According to r2SCAN, an O atom (bonded to 1 In, 1 Ga and 1 Zn; 3.31 Å from the defect) at an O vacancy (charge 0; the missing O was bonded to 1 In and 3 Zn; nearest metals Zn at 1.6 Å, In at 1.6 Å, Zn at 2.3 Å, Zn at 3.0 Å and Zn at 3.1 Å) in low-density a-InGaZnO4 model with ρ = 4.75 g·cm⁻³ (remark: not checked against measurements; a learned potential made the glass; includes a lasting rearrangement of the glass; with the core hole its sign may differ) has a ΔE_B(O 1s, initial state) with respect to the pristine-film O average of 0.24 eV and an O 1s binding energy shift in the initial-state approximation, relative to the same atom without the defect of 0.13 eV.